Simulation summary

formula, symmetry, system, method, remark, result
diamond cubic Si, "Fd-3m, #227", "Co_i, μ_i = μ_i(pure element) for every species", rev-vdW-DF2 with HSE06 band edges, a lower state may be missing; not checked against measurements, midgap formation energy 1.41 eV; equilibrium charge state for a mid-gap Fermi level 0.00 e
cubic Dy2O3, "Ia-3, #206", "Mg_Dy, at the 8a Wyckoff position, CN = 6 (O), d_avg = 2.28 Å, Δμ_i = 0 for all exchanged species, referenced to the pure elements", r2SCAN with HSE06 band edges, the guest's 4f shell is frozen; not checked against measurements, midgap formation energy 3.71 eV; equilibrium charge state for a mid-gap Fermi level -1 e
hexagonal La2O3, "P-3m1, #164", "Rh_La, μ_i = μ_i(pure element) for every species", rev-vdW-DF2 with HSE06 band edges, not checked against measurements, midgap formation energy 8.12 eV; equilibrium charge state for a mid-gap Fermi level -2 e
ceria (CeO2), "Fm-3m, #225", "Y_Ce, μ_i = μ_i(pure element) for every species", rev-vdW-DF2 with HSE06 band edges, not checked against measurements, midgap formation energy 1.05 eV; equilibrium charge state for a mid-gap Fermi level -1 e
α-Al2O3, R-3c, "P on Al's site, with the pure elements as reservoirs", HSE, not checked against measurements, midgap formation energy 6.37 eV; equilibrium charge state for a mid-gap Fermi level 2 e; formation energy in the +2 charge state with the Fermi level at the valence band maximum -1.74 eV; formation energy in the 0 charge state with the Fermi level at the valence band maximum 7.73 eV; formation energy in the -1 charge state with the Fermi level at the valence band maximum 13.84 eV; formation energy in the -2 charge state with the Fermi level at the valence band maximum 19.98 eV
bixbyite In2O3, Ia-3, "interstitial Pd, with the pure elements as reservoirs", HSE, a lower state may be missing; a hybrid suits this metal reservoir poorly; not checked against measurements, midgap formation energy 1.99 eV; equilibrium charge state for a mid-gap Fermi level 2 e; formation energy in the +4 charge state with the Fermi level at the valence band maximum -2.04 eV; formation energy in the +3 charge state with the Fermi level at the valence band maximum -1.47 eV; formation energy in the +2 charge state with the Fermi level at the valence band maximum -0.61 eV; formation energy in the +1 charge state with the Fermi level at the valence band maximum 1.17 eV
rhombohedral ZnInGaO4, "R3m, #160", "Ca_Ga, μ_i = μ_i(pure element) for every species", HSE, not checked against measurements, midgap formation energy 0.14 eV; equilibrium charge state for a mid-gap Fermi level -1 e; formation energy in the 0 charge state with the Fermi level at the valence band maximum 1.08 eV; formation energy in the -1 charge state with the Fermi level at the valence band maximum 1.66 eV
2H-WSe2, -, "Ge_W, μ_i = μ_i(pure element) for every species", HSE, a hybrid suits this metal reservoir poorly; not checked against measurements, midgap formation energy 4.35 eV; equilibrium charge state for a mid-gap Fermi level -1 e; formation energy in the -1 charge state with the Fermi level at the valence band maximum 5.11 eV; formation energy in the -2 charge state with the Fermi level at the valence band maximum 6.03 eV
sphalerite ZnSe, -, "La_Zn, μ_i = μ_i(pure element) for every species", rev-vdW-DF2 with HSE06 band edges, not converged with the cell's size; not checked against measurements, midgap formation energy -1.35 eV; equilibrium charge state for a mid-gap Fermi level 1 e
tetragonal PbTiO3, "P4mm, #99", "Mo_Ti, μ_i = μ_i(pure element) for every species", rev-vdW-DF2 with HSE06 band edges, not checked against measurements, midgap formation energy 3.57 eV; equilibrium charge state for a mid-gap Fermi level 2 e
Ta3N5, Cmcm, "C on Ta's site, on the 8f site with 6 N neighbours at a mean 2.09 Å, with the pure elements as reservoirs", r2SCAN with HSE06 band edges, not checked against measurements, midgap formation energy 6.58 eV; equilibrium charge state for a mid-gap Fermi level -1 e
zinc-blende Ge0.5Si0.5, "F-43m, #216", "Bi_Si, μ_i = μ_i(pure element) for every species", r2SCAN with HSE06 band edges, not checked against measurements, midgap formation energy 1.32 eV; equilibrium charge state for a mid-gap Fermi level 1 e
rhombohedral YOF, R-3m, "Si on O's site, with the pure elements as reservoirs", r2SCAN with HSE06 band edges, an unsure finite-size correction; not checked against measurements, midgap formation energy 8.01 eV; equilibrium charge state for a mid-gap Fermi level 6 e
ScAl7N8, Cm, "Ti on Al's site, an ordered alloy, on the 2a site with 4 N neighbours at a mean 1.91 Å, with the pure elements as reservoirs", r2SCAN with HSE06 band edges, not checked against measurements, midgap formation energy -0.07 eV; equilibrium charge state for a mid-gap Fermi level 1 e
α-Ga2O3, R-3c, "Cl on O's site, with the pure elements as reservoirs", HSE, not checked against measurements, midgap formation energy 3.08 eV; equilibrium charge state for a mid-gap Fermi level 1 e; formation energy in the +1 charge state with the Fermi level at the valence band maximum 0.76 eV
zinc-blende AlAs, "F-43m, #216", "K_i, μ_i = μ_i(pure element) for every species", r2SCAN with HSE06 band edges, a lower state may be missing; not checked against measurements, midgap formation energy 2.70 eV; equilibrium charge state for a mid-gap Fermi level 1 e
m-HfO2, -, "C_Hf, μ_i = μ_i(pure element) for every species", rev-vdW-DF2 with HSE06 band edges, not checked against measurements, midgap formation energy 9.04 eV; equilibrium charge state for a mid-gap Fermi level 0.00 e
c-BN, -, "As_B, μ_i = μ_i(pure element) for every species", r2SCAN with HSE06 band edges, an unsure finite-size correction; not checked against measurements, midgap formation energy 9.85 eV; equilibrium charge state for a mid-gap Fermi level 2 e
zinc-blende CdS, "F-43m, #216", "Ga_Cd, μ_i = μ_i(pure element) for every species", r2SCAN with HSE06 band edges, not checked against measurements, midgap formation energy -0.46 eV; equilibrium charge state for a mid-gap Fermi level 1 e
α-SnO, P4/nmm, "La on Sn's site, with the pure elements as reservoirs", HSE, an unsure finite-size correction; a hybrid suits this metal reservoir poorly; not checked against measurements, midgap formation energy -3.89 eV; equilibrium charge state for a mid-gap Fermi level 1 e; formation energy in the +1 charge state with the Fermi level at the valence band maximum -4.06 eV
molybdenite (MoS2), "P63/mmc, #194", "N_S, μ_i = μ_i(pure element) for every species", r2SCAN+rVV10 with HSE06 band edges, not checked against measurements, midgap formation energy 1.55 eV; equilibrium charge state for a mid-gap Fermi level -1 e
m-ZrO2, -, "Gd_Zr, μ_i = μ_i(pure element) for every species", rev-vdW-DF2 with HSE06 band edges, the guest's 4f shell is frozen; not checked against measurements, midgap formation energy 1.20 eV; equilibrium charge state for a mid-gap Fermi level -1 e
MgO, Fm-3m, "interstitial Ar, with the pure elements as reservoirs", rev-vdW-DF2 with HSE06 band edges, a lower state may be missing; not checked against measurements, midgap formation energy 12.37 eV; equilibrium charge state for a mid-gap Fermi level 0.00 e
monoclinic As2Se3, "C2/m, #12", "N_i, μ_i = μ_i(pure element) for every species", rev-vdW-DF2 with HSE06 band edges, a lower state may be missing; not checked against measurements, midgap formation energy 2.10 eV; equilibrium charge state for a mid-gap Fermi level -1 e